According to PET-OMat-S (machine-learned potential), Li₂BaCd₂Si₂ (#12) has an atomic volume of 22.6 Å³ per atom.
According to HSE, the (010) surface of In5Cl3I2 (C2/m) (4.8 Å film) has an electron affinity χ of 2.31 eV.
At the GGA-PBEsol level, a neutral silver-on-calcium antisite in CaAgCu₄ (#216) (24-atom supercell, elemental reference states) shows a formation enthalpy of 1.11 eV.
According to r²SCAN+rVV10, the (110) surface of V8Mo4Cr (C2/m) (7.6 Å film) has a work function φ of 4.00 eV.
At the r²SCAN level, a (101)-oriented film of La₃Ti₂N₆ (ca. 8 Å thick, in the ordered crystal's own setting, outermost Ti sites occupied by Cr) shows a magnetization M of 0.09 μB per atom.
According to GGA-PBEsol, a vanadium atom occupying a cobalt lattice site in C15 TaCo₂ (#227) (substituted fraction x = 1/16) has a substitution energy E_sub of -0.21 eV.
According to r²SCAN, BaAg₂Ge₂ (#69) has a D(E) averaged from about 0.4 eV below to about 0.4 eV above E_F of 0.365 states/eV per atom, a G_VRH of 35.18 GPa, a polycrystalline Young's modulus (Hill) of 89.21 GPa, a VRH Poisson's ratio of 0.268, a longitudinal sound velocity v_l (polycrystalline) of 3.925 km/s and a v_t (polycrystal) of 2.211 km/s.
At the HSE level, Ba3ZnN2O (P4/mmm) shows a cell length a of 4.100 angstrom and a c lattice constant of 9.185 angstrom.
At the HSE level, MnFe₂Co₄Pd₂ (#156) (remark: doubtful: it includes the strain energy of another functional's geometry) shows a ΔE_f of 0.01 eV/atom.
According to GGA-PBEsol, a neutral Mg-on-Al antisite in Mg2CrAl3S8 (R-3m) (28-atom cell) has a total spin magnetic moment of the cell of 5 Bohr magnetons and a max. atomic spin moment m_s of 2.433 Bohr magnetons.
According to DFT-LDA, YNi11Si (C2/m) has a D(E) averaged from about 0.4 eV below to about 0.4 eV above E_F of 1.646 states/eV per atom, a degree of spin polarisation around E_F of -6.52 % and a max. atomic spin moment m_s of 0.087 Bohr magnetons.
At the HSE level, a chlorine atom occupying a tellurium lattice site (site 5 of 5) in Zn₇Se₂Te₅ (#8) (substituted fraction x = 1/15) shows a substitution energy E_sub of 1.14 eV.
At the HSE level, a strontium atom occupying a calcium lattice site in CaNi₃Al₂ (#191) (substituted fraction x = 1/6) shows a D(E) averaged from about 0.4 eV below to about 0.4 eV above E_F of 0.281 states/eV per atom.
According to GGA-PBEsol, the (001) surface of K2VBr6 (C2/m) (11.8 Å film) has a work function φ of 5.43 eV.
At the HSE level, a tin atom occupying a vanadium lattice site in VO₂(R) (substituted fraction x = 1/8) (remark: doubtful: it includes the strain energy of another functional's geometry) shows a substitution energy E_sub of 2.40 eV.
At the GGA-PBEsol level, BaPdGe2 (R-3m) shows a D(E) averaged from about 0.2 eV below to about 0.2 eV above E_F of 0.358 states/eV per atom, an average Fermi velocity of 5.685 10⁵ m/s, a G_VRH of 25.40 GPa, a polycrystalline Young's modulus (Hill) of 67.83 GPa, a C11 of 125.0 GPa and a C12 of 66.31 GPa.